DFT results

Cs2NaInI4 (#10), (001) in-plane biaxial strain of +3%, no out-of-plane cell relaxation; DFT-r2SCAN; energy relative to the unstrained cell: 6.472 meV/atom; mean in-plane stress, positive in tension: 0.675 GPa
Zr2AlSiGe (#44); DFT-HSE06; lowest optical phonon at the zone centre (negative if imaginary): 107.8 cm⁻¹
InAl3Ga2N6 (Cm); r2SCAN+D3(BJ); highest zone-centre vibration of the computed cell: 767.3 cm⁻¹; energy of mixing from InGa5N6 and InAl5N6 in the P31m structure: -8.062 meV/atom
Mg2Pd2Al (#71), +1.5% uniaxial deformation along [001], cell otherwise fixed; DFT-r2SCAN; lowest optical phonon at the zone centre (negative if imaginary): 84.80 cm⁻¹
LuScIn2N4 (#65); DFT-HSE06; density: 8.407 g/cm³; mean distance to the nearest neighbour: 2.300 Å; lattice constant a: 6.550 Å; lattice constant b: 9.309 Å; lattice constant c: 3.275 Å; mean distance from the Lu site to its 6 nearest neighbours: 2.357 Å
CdY2SiO6 (#148), with the lattice vectors of CdLa2SiO6; GW (G0W0 from PBEsol); calculated smallest direct gap: 5.077 eV
SnZrI5Cl (#1); DFT-r2SCAN; mean electron effective mass: 0.50 m_e
Sr2CdO3 (#139); SevenNet-l3i5+D3(BJ) (machine-learned potential); elastic constant C44: 48.45 GPa; Poisson's ratio (Hill average): 0.252; longitudinal speed of sound in a polycrystal: 5.236 km/s; transverse speed of sound in a polycrystal: 3.013 km/s; elastic Debye temperature: 395.9 K
Cd2AgSn (F-43m); DFT-PBEsol (remark: doubtful: the cell is unstable against strain in DFT); elastic constant C11: 50.46 GPa; elastic constant C12: 73.03 GPa; elastic constant C44: 1.95 GPa
K3LuV2O8 (P-3m1); DFT-PBEsol; lowest optical phonon at the zone centre (negative if imaginary): 24.31 cm⁻¹; mean electronic relative permittivity: 3.456; long-wavelength refractive index (mean over directions): 1.859; birefringence (extraordinary less ordinary index): -0.026
Ti3Ir2ZnGa2Al (#38); DFT-PBEsol; lowest optical phonon at the zone centre (negative if imaginary): 74.70 cm⁻¹; electron-phonon coupling constant λ: 0.574; electrons' mean free path at 300 K: 2.681 nm
1T-HfS2 (P-3m1), -0.75% uniaxial strain along [11-20]; HSE06+D3(BJ); calculated band gap: 1.8 eV; vs observed: unstrained HfS2 (P-3m1): band gap = 1.9 eV
TiCoAl (#107); MACE-MPA-0 (machine-learned potential); bulk modulus: 135 GPa
MgSbO3 (#148), with the lattice vectors of MgBiO3; HISS+SOC; calculated smallest direct gap: 3.323 eV
Ta2AlW6Ti3 (#44); DFT-HSE06; volume: 16 Å³/atom
CdCaTe2 (#123); HISS; lowest optical phonon at the zone centre (negative if imaginary): -31.51 cm⁻¹
InGaAlSb3 (#36); DFT-HSE06; calculated band gap: 0.9 eV
W8Hg (#139); CHGNet 0.3.0 (machine-learned potential); lowest optical phonon at the zone centre (negative if imaginary): 48.16 cm⁻¹
CaPd2AsP3 (Imm2); BEEF-vdW; volume: 21 Å³/atom
TiRhCuAl (#216); MACE-MPA-0 (machine-learned potential); shear modulus (Hill average): 45.73 GPa; Young's modulus (Hill average): 125.7 GPa; elastic constant C11: 184.8 GPa; elastic constant C12: 156.5 GPa; elastic constant C44: 94.84 GPa; Poisson's ratio (Hill average): 0.374
SnPb2CGe2 (#119), under +1.8% shear between [001] and [110]; MACE-MPA-0 (machine-learned potential) (remark: without LO-TO splitting); highest zone-center phonon frequency: 348 cm-1
BaZr2As2 (#139); r2SCAN+SOC; calculated band gap: 0.0 eV
InAg6Al (P4/mmm); rev-vdW-DF2; formation energy: 0.0 eV/atom
HfMoGe (Pnma), +1% biaxial strain in the (010) plane, other dimensions held; DFT-PBEsol; calculated band gap: 0.0 eV